At the harmonic transition-state theory on RPBE//rev-vdW-DF2 level, the reaction SiH3N(CH3)2* → N(CH3)2* + SiH3* on Si-terminated Mo3Si(110) precovered with 3.7 N(CH3)2 per nm² (surface cell area 1.35 nm²) (remark: the layer rearranges into a higher form than its reference, and a lower one may exist; the search may have missed a lower arrangement of the layer; may be too fast, as any rise to the separated fragments isn't counted) shows a log10 of the forward rate constant in s⁻¹ (200 °C) of -8.4, a log10 of the forward rate constant in s⁻¹ (300 °C) of -4.9 and a log10 of the forward rate constant in s⁻¹ (400 °C) of -2.4.